DFT results

(101)-oriented α-cristobalite SiO2 with a single-silanol surface concentration of 4.9 × 10¹⁴ cm⁻², C atom (in C7H11NZr; bonded to H, 2 C and Zr; one of 5 alike) of the adsorbed product of the step O-Zr(C5H5)(NMe2)2* + H → O-Zr(C5H5)(NMe2)* + HNMe2 (earlier: ZrCp(NMe2)3 binds at O-H and loses NMe2 as HNMe2), adsorbed at an areal density of 0.61/nm² by PBEsol ΔSCF on r²SCAN+rVV10 geometries (remark: not checked against measurements; the product may have lower forms) -> core-level C 1s binding-energy shift (relative to C bonded to H, 2 C and Zr in gaseous ZrCp(NMe2)3) -0.18 eV
vacancy-compensated Er-doped Pca2₁ ZrO2, Er on 12.5% of cation sites and vacancies on 3.12% of O sites, zero stress, single Zr28Er4O62 SQS, single domain, axis 1 ∥ long axis, axis 3 ∥ P (fluorite reference) by DFT-LDA (remark: not checked against measurements; a more distorted form of the stress-free polar phase is lower) -> 33 component of the piezoelectric strain tensor d -3.1 pm/V, 31 component of the piezoelectric strain tensor d 5.0 pm/V, 32 component of the piezoelectric strain tensor d -4.2 pm/V, 15 component of the piezoelectric strain tensor d 1.9 pm/V, 24 component of the piezoelectric strain tensor d 12.8 pm/V, substrate-clamped piezoelectric response d33,f along c -2.88 pm/V
vapor-phase SiF2 insertion into a bond of Ga(CH3)3 producing Ga(SiF2CH3)(CH3)2 by PW6B95-D3(BJ)//ωB97X-D3(BJ) -> enthalpy change from reactants to products at 298 K -156.7 kJ mol⁻¹
Cu2O(100) with 5.6 bridging OH/nm² (model of native copper oxide), reaction O-H* + MoF6 → O-MoF5* + HF, 10 Pa gas pressure, 1.43 nm² cell by transition-state theory on r²SCAN+rVV10 (remark: this method missed its lab check on sticking probabilities; a spin crossing wasn't calculated; a structure isn't fully relaxed; an electron probably moves on adsorption; the adsorbed molecule is an ion) -> Arrhenius activation energy of the reaction from the adsorbed state at 250 °C 0.72 eV, log10 of the frequency factor for reaction of the adsorbed molecule in s⁻¹ at 250 °C 11.6, log10 of the surface reaction rate constant relative to the adsorbed state, k in s⁻¹, T = 250 °C 4.7
gas-phase protolysis Rh(CH2CHCHCH2)Cp + N2H4 → Rh(CH2CHCHCH2)(NH2NH) + CpH by PBE0-D3(BJ)//ωB97X-D3(BJ) (remark: the same calculation in ωB97M-V missed its lab check on activation energies; the saddle lies below the separated products) -> ΔH‡(298 K) relative to separated reactants on the singlet surface 124.8 kJ mol⁻¹
the gas-phase dissociative electron attachment e⁻ + SnEtCl → SnEt⁻ + Cl by CCSD(T)//ωB97X-D3(BJ) (remark: not checked against measurements) -> Eth (thermochemical, 0 K) 2.98 eV
monoclinic ZrO2 [P21/c, No. 14], Sb at the Zr position (SbZr), lowest-energy structure taken separately for each charge by HSE06 hybrid DFT (remark: not checked against measurements) -> ΔEf (q = -1, EF = E_VBM) at a hydrostatic volume change ΔV/V0 = -1.5% 188 meV, ΔEf (q = -1, EF = E_VBM) at a hydrostatic volume change ΔV/V0 = +1.5% -174 meV, formation energy at -2% (001) biaxial strain relative to the unstrained crystal, charge state -1, Fermi level at the valence band maximum 339 meV, formation energy at +2% (001) biaxial strain relative to the unstrained crystal, charge state -1, Fermi level at the valence band maximum -334 meV, strain-induced shift in formation energy for charge state q = -1 with EF at the valence band maximum, uniaxial stress along [100], ε = -1% 88 meV, strain-induced shift in formation energy for charge state q = -1 with EF at the valence band maximum, uniaxial stress along [100], ε = +1% -91 meV
reaction IrCl(CO)3* + Si* → Ir(CO)3* + SiCl* on Si-terminated IrSi(011) (axes b < a < c) by harmonic transition-state theory on optB88-vdW//rev-vdW-DF2 (remark: the same calculation in rev-vdW-DF2 missed its lab check on barriers) -> log₁₀(k1/s⁻¹), forward step, per site with θ = 1 for each adsorbed reactant, T = 200 °C 6.0, log₁₀(k1/s⁻¹), forward step, per site with θ = 1 for each adsorbed reactant, T = 300 °C 7.2, log₁₀(k1/s⁻¹), forward step, per site with θ = 1 for each adsorbed reactant, T = 400 °C 8.0, log₁₀(k_−1/s⁻¹), reverse step, per site with θ = 1 for each reacting adsorbate, T = 300 °C 3.8
amorphous InGaZnO4 quenched at 270 K/ps, O atom (neighbours Ga at 1.87 Å (which has 4 O), Ga at 1.88 Å (4 O), In at 2.13 Å (4 O)), pristine, quenched model 1 by r2SCAN meta-GGA (remark: not checked against measurements; a learned potential made the glass) -> O 1s XPS binding energy shift (initial-state approximation) referenced to the mean of all O sites in the defect-free film 0.64 eV
wurtzite AlN, Er at the Al position (ErAl) by r²SCAN with HSE06 band edges + a polaron self-interaction correction (remark: the host's gap may be too narrow; 4f levels left out) -> (+/0) thermodynamic transition level above the valence band edge 0.44 eV, (+/0) thermodynamic transition level below the conduction band edge 5.16 eV
isolated neutral Al–Cd atom pair, Φ = V/VC, with VC the bare-nucleus Coulomb repulsion, lowest electronic state found by scalar-relativistic r²SCAN (remark: not checked against measurements) -> Coulomb screening function at an internuclear distance of 0.5 Å 0.0657, Coulomb screening function at an internuclear distance of 0.6 Å 0.0452, Coulomb screening function at an internuclear distance of 0.7 Å 0.0325, Coulomb screening function at an internuclear distance of 0.8 Å 0.0238, Coulomb screening function at an internuclear distance of 0.9 Å 0.0168, Coulomb screening function at an internuclear distance of 1 Å 0.0117
Cu [Fm-3m], randomly placed interstitial C atoms, 12.0 per 100 lattice sites by r²SCAN on PBEsol geometries -> density of states at the Fermi level 0.30 states/(eV atom)
wurtzite GaN with Zn on 8.33% of the cation sites and Zr on 8.33% of the cation sites, (0001) film at -2% biaxial strain, one quasi-random Ga40Zn4Zr4N48 cell by DFT-LDA (remark: not checked against measurements) -> kt² 1.9 %
a-Al2O3 between two TiN(001) contacts (5.2 extra O/nm²), Al atom (bonded to 1 H at 1.68 Å and 3 O at 1.74 to 1.80 Å; bonded to the added H; 2.8 Å into the amorphous Al2O3 from the electrode's outer plane) at H on O's site (1.8 Å into the amorphous Al2O3 from the electrode's outer plane) in a stack by PBEsol ΔSCF on r²SCAN geometries (remark: atoms' shifts narrowly missed their lab check; one small model of the interface; the stack has a lower, rebuilt form; the shift's zero is unsure by a few tenths of an eV; the frozen core made Al's shifts 12% off in test molecules) -> Al 2p core-level shift relative to the mean binding energy 3 to 5.5 Å from the metal in defect-free amorphous Al2O3 -0.10 eV, initial-state contribution to the Al 2p core-level shift relative to the average line 3 to 5.5 Å from the metal in defect-free amorphous Al2O3 0.18 eV, final-state component of the Al 2p CLS vs. the mean line in defect-free a-Al2O3 at 3–5.5 Å from the metal -0.28 eV
atomic Br adsorbed on Ru(0001), with a quarter layer of O in hcp hollows (2×2), coverage 0.99 per nm² by r²SCAN+rVV10 -> d_min(Br_ads-Ru_surf) 2.60 Å
zincite (ZnO), Be at the Zn position (BeZn), neutral defect, directionally averaged by PBEsol (partly with r²SCAN force constants) + T-matrix and Boltzmann transport (remark: the same calculation in r2SCAN missed its lab check) -> lattice thermal conductivity (LTC) with 1 × 10^17 defects/cm^3 at T = 300 K 46.4 W/mK, lattice thermal conductivity (LTC) with 1 × 10^18 defects/cm^3 at T = 300 K 46.3 W/mK, lattice heat conductivity for 1 × 10¹⁹ defects per cubic centimeter at 300 K 45.2 W/mK, lattice thermal conductivity (LTC) with 1 × 10^20 defects/cm^3 at T = 300 K 37.6 W/mK, 300 K lattice thermal conductivity at a defect density of 1E21 cm-3 17.9 W/mK
Sc substituting for Al at the Σ5 (210)[001] symmetric tilt grain boundary in L1_2-Al3Sc, one antisite atom per 1.12 nm² by r2SCAN meta-GGA (remark: not checked against measurements) -> Rice-Wang embrittlement energy per antisite atom, negative if embrittling, antisite atom at the most stable site of either fracture surface -0.27 eV, change in work of separation normalised per unit area, antisite at its most stable site on either fracture surface -0.04 J m-2, ΔE_seg (free surface) for an antisite atom moving from a bulk Al3Sc substitutional site to its lowest-energy site on either fracture surface, negative if bound -0.86 eV
a 5-atom Ta cluster on bare monoclinic HfO2(-111), lowest form found, unreacted with the surface by DFT (PBEsol) (remark: the same calculation in r2SCAN+rVV10 missed its lab check) -> energy per atom relative to the bulk metal 2.30 eV, cohesive energy per atom of the adsorbed cluster, including its bonding to the surface, vs. free atoms (positive = bound) 6.63 eV
the gas-phase ligand exchange Ir(acac)(cod) + Si2H6 → IrH(cod) + CH3C(O)CHC(CH3)OSiH2SiH3, acac: acetylacetonate, cod: 1,5-cyclooctadiene by ωB97M-V//ωB97X-D3(BJ) (remark: not checked against measurements) -> enthalpy change from reactants to products at 298 K 159.5 kJ mol⁻¹, ΔGr at 1 bar and 100 °C 143.5 kJ mol⁻¹, ΔGr at 1 bar and 200 °C 139.0 kJ mol⁻¹, ΔGr at 1 bar and 300 °C 134.5 kJ mol⁻¹, ΔGr at 1 bar and 400 °C 130.0 kJ mol⁻¹
single F atom adsorbed on free-standing puckered GeS monolayer by dielectric-dependent range-separated hybrid r²SCAN -> q at EF = E_VBM + Eg/2 -1 e, maximum stable defect charge q_max 1 e, minimum stable defect charge q_min -1 e
TaCl3(OH) + Cl⁻ channel of DEA to gaseous TaCl4(OH) by B2GP-PLYP-D3(BJ)//ωB97X-D3(BJ) (remark: not checked against measurements) -> Eth (thermochemical, 0 K) 0.40 eV
O vacancy near the amorphous Al2O3/amorphous In3GaZn2O8 interface, d = 1.4 Å from interface 2 into a-In3GaZn2O8, first shell 1 Ga / 2 In / 1 Zn, EF = EV (a-In3GaZn2O8), μ ref. O2 molecule by HISS (remark: one site in one model; not converged with the cell's size; not checked against measurements) -> formation energy (q = +1) 1.59 eV, formation energy (q = 0) 3.95 eV
In-Ga-Zn oxide (amorphous, 5:1:6 metal atomic ratio), O atom (bonded to 4 In; 3.71 Å from the defect) at an O vacancy holding one H (charge -1; as H on metal; the missing O was bonded to 1 In, 1 Ga and 1 Zn; nearest metals In at 1.7 Å, In at 2.0 Å, In at 2.3 Å, Zn at 2.3 Å and Zn at 3.7 Å) by HSE06 on r²SCAN geometries (remark: such values missed their lab check; a learned potential made the glass; the structure isn't a minimum in HSE06; metals trap two of the electrons, and in HSE06 such forms are almost never as stable as charge +1) -> nuclear quadrupole coupling constant C_Q of ¹⁷O -2.60 MHz
B11 TiCu, J ∥ [100] on (001), single crystal, Fuchs-Sondheimer-type diffuse surfaces with p = 0 by r²SCAN + a Boltzmann size-effect model (remark: not checked against measurements; its bulk resistivity comes from a calculation that missed its lab check) -> thin-film resistivity at 295 K and 5 nm thickness 22.5 uOhm cm, thin-film resistivity at 295 K and 10 nm thickness 19.4 uOhm cm, thin-film resistivity at 295 K and 20 nm thickness 17.7 uOhm cm
the gas-phase reaction Rh(EtCp)(chd) → Rh(cyclo[CH2CHCHCHCHCH]) + cyclo[C(CH2CH3)CHCH2CHCH], chd: 1,3-cyclohexadiene by PBE0-D3(BJ) (remark: not checked against measurements; a ground state's spin is unsure) -> molar enthalpy of reaction at 298 K 350.5 kJ mol⁻¹, entropy change of the reaction at 298 K and 1 bar 205 J/(mol K)
the sublimation Al2(tBu)4(CH5N2)2(s) → Al2(tBu)4(CH5N2)2(g) (CH5N2 has SMILES C[N-]N), molecular crystal, space group P21/c, 2 formula units per primitive cell, an ordered model of a disordered crystal by rev-vdW-DF2 (remark: this method missed its lab check on differences between like compounds; this functional's sublimation energies depend on the pseudopotentials) -> electronic energy change on sublimation (no vibrational terms) 133.9 kJ mol⁻¹, ΔH_subl at 298 K (est., static energy less 2RT) 128.9 kJ mol⁻¹, rigid-molecule static sublimation energy (in-crystal molecular geometry) 142.5 kJ mol⁻¹, energy change on relaxing an isolated molecule from its crystal geometry -8.6 kJ mol⁻¹
a-In-Ga-O (cation ratio In:Ga = 1:5), Ga atom (bonded to 5 O; 2.49 Å from the defect) at interstitial H (charge +1; as a hydroxyl; nearest metals In at 2.4 Å, Ga at 2.5 Å, In at 2.6 Å, Ga at 3.0 Å and Ga at 3.4 Å) by HSE06 on r²SCAN geometries (remark: such values missed their lab check; a learned potential made the glass) -> gallium-71 quadrupolar coupling C_Q 17.4 MHz
(111) surface of iridium with 25% of its fcc hollows occupied by oxygen in a 2×2 superstructure, surface O atom (bonded to Ir, and to C of the adsorbate; 0.9 Å above the adsorbate-free surface's top heavy atom) beside intact adsorbed CF, adsorbed at an areal density of 0.98/nm² by r²SCAN on r²SCAN+rVV10 geometries (remark: at best metastable, as a reacted form is lower; a bond of the surface opens) -> initial-state Bader charge of O (no core hole) -1.11 e, net Bader charge of the core-ionized oxygen atom, core-hole charge included -0.73 e
the aqueous equilibrium [Bi(OH)3] + H2O ⇌ [Bi(OH)4]⁻ + H⁺ by r²SCAN-D4/SMD//B3LYP-D4 with no outer waters and a literature proton hydration energy (remark: the same calculation in ωB97M-V/SMD missed its lab check; the method's mean absolute error on like measurements is 4.0 log units) -> dissociation constant (pKa, 25 °C) 16.4
hydrogen-terminated 4H-SiC(0001) surface with one H bonded to each topmost Si, reaction Si-H* + RuCp2 → Si-Ru(C5H5)* + CpH (RuCp2 = bis(cyclopentadienyl)ruthenium), slab cell with a surface area of 0.98 nm² by r²SCAN+rVV10 (remark: not checked against measurements; on the hexagonally stacked one of this polytype's two terraces) -> E(separated products) − E(separated reactants) 1.66 eV
gaseous GaHCl2, name: dichlorohydridogallium by binary-encounter-Bethe (BEB) theory on Hartree-Fock orbitals with an ωB97M-V threshold (remark: not checked against measurements) -> total electron-impact ionization cross section at 100 eV 9.03 Å², total electron-impact ionization cross section at 200 eV 7.16 Å², total electron-impact ionization cross section at 500 eV 4.31 Å², total electron-impact ionization cross section at 1000 eV 2.67 Å²
tetragonal (P42/nmc) HfO2 with N on 3.12% of the anion sites and F on 3.12% of the anion sites, stress-free, Hf32O60N2F2 cell by r²SCAN+rVV10 (remark: the tetragonal cell is distorted, and is tetragonal only on average) -> mean net Bader charge of Hf 2.73 e, mean net Bader charge of O -1.37 e, mean net Bader charge of N -1.76 e, mean net Bader charge of F -0.81 e